HSE06 run on cesium potassium arsenide CsK2As (space group Fm-3m) finished: theoretical E_g = 1.46 eV